First-principles data

| formula | case | theory | remark | harmonic O–H stretch wavenumber [cm^-1] | O-H bond length [Å] | net charge on H by Bader partitioning [e] |
|---|---|---|---|---|---|---|
| H_i in amorphous InGaZnO$_4$ | charge state -1, H forms a hydroxyl on an O with one Zn (1.98 Å) and two In neighbours (2.32, 2.37 Å), nearest other O 1.62 Å from H | r2SCAN | a learned potential made the glass; this method's wavenumbers just missed their lab check | 3160 | 0.990 | 0.61 |
| interstitial H in amorphous In-Ga oxide (In:Ga = 1:2) | charge -1, as a hydroxyl whose O is bonded to In at 2.11 Å, In at 2.24 Å, with the next O 2.05 Å from H | r2SCAN | a learned potential made the glass; this method's wavenumbers just missed their lab check | 3534 | 0.976 | 0.61 |
| H_i in amorphous Ga$_2$O$_3$ | charge +1, H bonded to an O whose Ga neighbours lie at 2.05, 2.12, 2.19 Å, next O at 1.91 Å from the H | r2SCAN | a learned potential made the glass; this method's wavenumbers just missed their lab check | 3497 | 0.979 | 0.61 |
| interstitial H in non-crystalline In-Ga oxide of metal ratio In:Ga = 1:1 | q = -1, hydroxyl with O–Ga = 2.06 Å and O–In = 2.25 Å, next O at 1.88 Å from H | r2SCAN | a learned potential made the glass; this method's wavenumbers just missed their lab check | 3454 | 0.980 | 0.59 |
| interstitial hydrogen in amorphous indium gallium zinc oxide (In:Ga:Zn = 1:3:6) | q = -1, hydroxyl with O–Zn = 2.01 Å and O–In = 2.24 Å, next O at 1.78 Å from H | r2SCAN | a learned potential made the glass; this method's wavenumbers just missed their lab check | 3404 | 0.980 | 0.60 |
| interstitial hydrogen in amorphous indium gallium zinc oxide (In:Ga:Zn = 1:3:2) | +1 charge state, hydroxyl O coordinated to In (2.14 Å), Zn (2.17 Å) and In (2.27 Å), H 2.25 Å from its second-nearest O | r2SCAN | a learned potential made the glass; this method's wavenumbers just missed their lab check | 3609 | 0.974 | 0.62 |
| interstitial hydrogen in amorphous indium gallium zinc oxide (In:Ga:Zn = 4:1:1) | q = +1, hydroxyl with O–Ga = 1.93 Å and O–In = 2.25 Å, next O at 2.3 Å from H | r2SCAN | a learned potential made the glass; this method's wavenumbers just missed their lab check | 3670 | 0.971 | 0.59 |